First-principles data

* interface between Si4O5N2 and Si(001), Si dangling bond (backed by three Si, a centre of the Pb family) near the interface, 0.9 Å into the Si from interface 1, total charge 0, reaction: Si-H + HF → Si-F + H2: r2SCAN + harmonic transition-state theory (remark: one path at one site in one model; the reactants have a lower arrangement; only H's modes are counted; no tunnelling; not checked against measurements) kinetic isotope effect on the forward rate, hydrogen over deuterium (at 125 °C) 2.0, kinetic isotope effect on the forward rate, hydrogen over deuterium (at 400 °C) 1.6
* an O vacancy near the interface of La-doped HfO2/SiO2 on Si(001), 0.2 Å into the amorphous HfO2 from interface 2, the first interface of SiO2 with HfO2, total charge 0, reaction: the O vacancy + H2 → 2 H on its cations: r2SCAN + harmonic transition-state theory (remark: one path at one site in one model; the bonds that change differ from those named; only H's modes are counted; no tunnelling; not checked against measurements) kinetic isotope effect on the forward rate, hydrogen over deuterium (at 125 °C) 3.5, kinetic isotope effect on the forward rate, hydrogen over deuterium (at 400 °C) 2.4, kinetic isotope effect on the reverse rate, hydrogen over deuterium (at 125 °C) 3.1, kinetic isotope effect on the reverse rate, hydrogen over deuterium (at 400 °C) 2.0